With r2SCAN meta-GGA, we obtain for Al4GaZn3Ba2 [P-4m2] an absorption of a small sphere in water (400 to 700 nm) of 14 μm²/μm³ and an absorption of a small sphere in water (700 to 1350 nm) of 6.8 μm²/μm³.
Calculations on GaZnAg2Mg [P3m1] with r2SCAN meta-GGA yield an absorption of a small sphere in water (400 to 700 nm) of 11 μm²/μm³ and an absorption of a small sphere in water (700 to 1350 nm) of 7.0 μm²/μm³.
Calculations on Rh6YAs4 [P-6m2] with r2SCAN meta-GGA yield an absorption of a small sphere in water (400 to 700 nm) of 12 μm²/μm³ and an absorption of a small sphere in water (700 to 1350 nm) of 4.6 μm²/μm³.
Calculations on Sr3Sn4 [Cmcm] with r2SCAN meta-GGA yield an absorption of a small sphere in water (400 to 700 nm) of 14 μm²/μm³ and an absorption of a small sphere in water (700 to 1350 nm) of 4.8 μm²/μm³.
With r2SCAN+rVV10, we obtain for SnAgK2Br6 [I4/m] an absorption of a small sphere in water (400 to 700 nm) of 9.1 μm²/μm³ and an absorption of a small sphere in water (700 to 1350 nm) of 2.7 μm²/μm³.
Calculations on InRuNb6 [Pm-3] with r2SCAN meta-GGA yield an absorption of a small sphere in water (400 to 700 nm) of 11 μm²/μm³ and an absorption of a small sphere in water (700 to 1350 nm) of 2.4 μm²/μm³.
With r2SCAN meta-GGA, we obtain for PtSi [Cmcm] an absorption of a small sphere in water (400 to 700 nm) of 11 μm²/μm³ and an absorption of a small sphere in water (700 to 1350 nm) of 6.3 μm²/μm³.
Calculations on Zn2AgPd [Fm-3m] with r2SCAN meta-GGA yield an absorption of a small sphere in water (400 to 700 nm) of 43 μm²/μm³ and an absorption of a small sphere in water (700 to 1350 nm) of 0.53 μm²/μm³.
Calculations on AuAg2Cu2Pd2 [C2/m] with r2SCAN meta-GGA yield an absorption of a small sphere in water (400 to 700 nm) of 22 μm²/μm³ and an absorption of a small sphere in water (700 to 1350 nm) of 5.0 μm²/μm³.
Calculations on ZnCu3 [I4/mmm] with r2SCAN meta-GGA yield an absorption of a small sphere in water (400 to 700 nm) of 32 μm²/μm³ and an absorption of a small sphere in water (700 to 1350 nm) of 0.49 μm²/μm³.
With r2SCAN meta-GGA, we obtain for PtAsS [Pca21] an absorption of a small sphere in water (400 to 700 nm) of 11 μm²/μm³ and an absorption of a small sphere in water (700 to 1350 nm) of 9.2 μm²/μm³.
With r2SCAN meta-GGA, we obtain for Ti3Fe4Al [P4/mmm] an absorption of a small sphere in water (400 to 700 nm) of 7.0 μm²/μm³ and an absorption of a small sphere in water (700 to 1350 nm) of 2.4 μm²/μm³.
Calculations on AlAg4Ca5 [P4/mmm] with r2SCAN meta-GGA yield an absorption of a small sphere in water (400 to 700 nm) of 38 μm²/μm³ and an absorption of a small sphere in water (700 to 1350 nm) of 6.5 μm²/μm³.
Calculations on Pt2IrSb6 [P-31m] with r2SCAN meta-GGA yield an absorption of a small sphere in water (400 to 700 nm) of 7.7 μm²/μm³ and an absorption of a small sphere in water (700 to 1350 nm) of 2.8 μm²/μm³.
With r2SCAN meta-GGA, we obtain for Pt6CaB4 [P-3m1] an absorption of a small sphere in water (400 to 700 nm) of 19 μm²/μm³ and an absorption of a small sphere in water (700 to 1350 nm) of 8.6 μm²/μm³.
Calculations on Ru2NiScB [P4/mmm] with r2SCAN meta-GGA yield an absorption of a small sphere in water (400 to 700 nm) of 11 μm²/μm³ and an absorption of a small sphere in water (700 to 1350 nm) of 4.5 μm²/μm³.
With r2SCAN meta-GGA, we obtain for Ag6Pd2Mg [C2/m] an absorption of a small sphere in water (400 to 700 nm) of 32 μm²/μm³ and an absorption of a small sphere in water (700 to 1350 nm) of 2.2 μm²/μm³.
With r2SCAN meta-GGA, we obtain for Pt2SrSb2 [P4/nmm] an absorption of a small sphere in water (400 to 700 nm) of 25 μm²/μm³ and an absorption of a small sphere in water (700 to 1350 nm) of 7.0 μm²/μm³.
With r2SCAN meta-GGA, we obtain for Pd4Zr3Hf [Pm] an absorption of a small sphere in water (400 to 700 nm) of 18 μm²/μm³ and an absorption of a small sphere in water (700 to 1350 nm) of 5.3 μm²/μm³.
Calculations on Zn2Cu5Ge [I4/mmm] with r2SCAN meta-GGA yield an absorption of a small sphere in water (400 to 700 nm) of 22 μm²/μm³ and an absorption of a small sphere in water (700 to 1350 nm) of 2.5 μm²/μm³.
Calculations on Ga4Pd2RhSr [R-3m] with r2SCAN meta-GGA yield an absorption of a small sphere in water (400 to 700 nm) of 24 μm²/μm³ and an absorption of a small sphere in water (700 to 1350 nm) of 6.0 μm²/μm³.
Calculations on Zn2Rh3Co [P4/mmm] with r2SCAN meta-GGA yield an absorption of a small sphere in water (400 to 700 nm) of 15 μm²/μm³ and an absorption of a small sphere in water (700 to 1350 nm) of 4.3 μm²/μm³.
With r2SCAN meta-GGA, we obtain for Zn2PdSr [R3m] an absorption of a small sphere in water (400 to 700 nm) of 38 μm²/μm³ and an absorption of a small sphere in water (700 to 1350 nm) of 5.0 μm²/μm³.
Calculations on In2Zn2La [I4/mmm] with r2SCAN meta-GGA yield an absorption of a small sphere in water (400 to 700 nm) of 12 μm²/μm³ and an absorption of a small sphere in water (700 to 1350 nm) of 4.6 μm²/μm³.